| crystal | symmetry | case | method | remark | ideal strength in uniaxial strain (first peak of the true stress) [GPa] | engineering tensile strain at the peak stress [%] | ratio of the ideal strength to the longitudinal modulus |
|---|---|---|---|---|---|---|---|
| Al₃Sc | No. 221 | L12 structure, confined uniaxial strain perpendicular to (111), laterally clamped cell | DFT-r2SCAN | not checked against measurements | 16.1 | 18 | 0.077 |
| TaAl₃ | No. 139 | D0₂₂, uniaxial deformation normal to (100) with the transverse lattice clamped | DFT-r2SCAN | not checked against measurements; in r2SCAN an instability sets in before the peak | 32.2 | 24 | 0.119 |
| SiC | No. 216 | under uniaxial strain perpendicular to (110), in-plane lattice parameters fixed | DFT-r2SCAN | not checked against measurements | 57.4 | 27 | 0.107 |